First-principles data

- AlBiLa2O6 in No. 12: SevenNet-0 (machine-learned potential) formation energy -2.72 eV/atom